First-principles data

According to r²SCAN, the neutral O vacancy (V$_\text{O}$) (2-fold site) in rhombohedral K$_2$SrCr$_2$O$_8$ [R-3m, #166] (52-atom cell, chemical potentials of the pure elements) (remark: doubtful: the cell's symmetry or starting geometry may have kept it from a lower structure) has a ΔE$_f$ of 4.06 eV. At the GGA-PBEsol level, monoclinic CoPt$_3$Cu$_4$ [C2, #5] (remark: doubtful: it relaxed to a cell whose proportions differ from the given one's by over 8%) shows an electronic density of states near the Fermi level (within about 0.4 eV) of 0.888 states/eV per atom, a spin polarisation in the vicinity of the Fermi level of -46.59 % and a maximum local spin moment of 1.738 Bohr magnetons. At the AM05 level, the neutral Cl vacancy (V$_\text{Cl}$) in rhombohedral Li$_2$TlBiCl$_6$ [R-3, #148] (30-atom cell, chemical potentials of the pure elements) (remark: doubtful: it includes the strain energy of another functional's geometry) shows a ΔE$_f$ of 2.91 eV. According to r²SCAN, the orthorhombic In$_4$AlPSb$_4$ (100) surface [Imm2, #44] (film thickness 4.4 Å) has a surface energy γ of 0.39 J/m^2. At the HSE level, the monoclinic Rb$_2$VF$_2$Cl$_4$ (110) surface [C2/m, #12] (film thickness 5.6 Å) shows a magnetization M of 0.11 μB per atom. According to TASK, tetragonal Ba$_4$SnS$_5$ [I4/m, #87] has a median optical transition energy of 6.278 eV. According to r²SCAN, a vanadium substitutional on Cr in tetragonal CrMnAl [I4mm, #107] (substituted fraction x = 1/9) has an electronic density of states near the Fermi level (within about 0.4 eV) of 0.589 states/eV per atom. At the r²SCAN level, Pt substituting for Co in V3Co [Pm-3n] (1 in 8) shows a substitution energy E$_{sub}$ of -1.19 eV. At the HSE level, a Br substitutional on S (Br$_\text{S}$) (site 2 of 2) in monoclinic ordered CdS$_{0.75}$Se$_{0.25}$ [C2/m, #12] (substituted fraction x = 1/12) (remark: doubtful: it includes the strain energy of another functional's geometry) shows a substitution energy E$_{sub}$ of -0.18 eV. According to OFR2, a Sc substitutional on Zr (Sc$_\text{Zr}$) in tetragonal ZrS [P4/nmm, #129] (substituted fraction x = 1/16) has an electronic density of states near the Fermi level (within about 0.4 eV) of 0.586 states/eV per atom. At the optB86b-vdW level, tetragonal ordered MgGa$_{4.5}$Al$_{0.5}$ [P4/mmm, #123] shows an electronic density of states near the Fermi level (within about 0.4 eV) of 0.375 states/eV per atom. According to GGA-PBEsol, the rhombohedral Au$_3$SnBi$_3$ (10-11) surface [R-3, #148] (film thickness 13.6 Å) has a work function of 4.06 eV. At the GGA-PBEsol level, a nanosheet of ScBiTe$_3$ shows a computed largest gap near E$_F$ of 1.343 eV and a computed ε(lowest unoccupied) − ε(highest occupied) of 1.343 eV. According to HSE, the (11-20) surface of HgZn2S3 [P3m1] (5.8 Å film) has a computed VBM–CBM gap of 2.76 eV. According to HSE, the neutral Ge vacancy (V$_\text{Ge}$) in trigonal SnGeSi$_{10}$ [P3m1, #156] (48-atom cell, chemical potentials of the pure elements) (remark: doubtful: it includes the strain energy of another functional's geometry) has a ΔE$_f$ of 3.92 eV. At the MS-B86bl level, the tetragonal Hf$_2$CrN$_3$ (001) surface [I4/mmm, #139] (film thickness 6.6 Å) shows a magnetization M of 0.46 μB per atom.